Calculated properties

VInAsF6 in P3 / r2SCAN meta-GGA / highest spin moment of any atom 2.359 μB
ordered TiW0.5Mo0.5SSe3 in Pmm2, ε_biax = -1% in the (010) plane / rVV10 / lowest q = 0 optical phonon frequency ν_opt (minus sign if imaginary) 20.07 cm^-1
Rh5Cd in P4/mmm, uniaxial strain ε = +1.2% along [110] / r2SCAN meta-GGA / strain averaged over the two transverse directions -0.375 %
Mg3BeN2O in P4/mmm / r2SCAN meta-GGA / volumetric mass density 2.941 g/cm^3 / ⟨d_NN⟩ 1.824 Å / cell length a 3.070 Å / c-axis length 7.548 Å / average first-shell bond length around the Mg site 2.167 Å
TiMoS2Se2 in P-6m2 / r2SCAN+rVV10 / ΔE_f -1.10 eV atom⁻¹
ordered Cd0.5Zn0.5Al2O4 in R3m / optPBE-vdW / average volume per atom 10.5 Å^3/atom
thortveitite-type Sc2Ge2O7 in C2/m, +1.5% biaxial strain in the (100) plane / DFT (PBEsol) / lowest q = 0 optical phonon frequency ν_opt (minus sign if imaginary) -68.23 cm^-1
Ba3PtO4 in I4/mmm, ε_biax = -0.5% in the (001) plane / PET-OMat-S+D3(BJ) (machine-learned potential) / average volume per atom 18.3 Å^3/atom